First-principles data

1. Fm-3m CaS(100) on P4mm PbTiO3(100): r2SCAN+rVV10 with HSE06 band edges valence band offset of the film with respect to the substrate 0.991 eV, conduction band offset of the film with respect to the substrate 1.53 eV
2. tetragonal BiOCl(001)/orthorhombic PbCl2(100) interface: r2SCAN+rVV10 with HSE06 band edges valence band offset of the film with respect to the substrate 0.103 eV, conduction band offset of the film with respect to the substrate -0.792 eV
3. 4H-CdBr2(0001) [4H polytype]/trigonal La2O2Se(0001) interface: r2SCAN+rVV10 with HSE06 band edges valence band offset of the film with respect to the substrate -3.37 eV, conduction band offset of the film with respect to the substrate -2.75 eV
4. hexagonal CdSe(10-10)/rhombohedral GeSb2Te4(0001) interface: r2SCAN+rVV10 with HSE06 band edges valence band offset of the film with respect to the substrate -0.954 eV, conduction band offset of the film with respect to the substrate 0.276 eV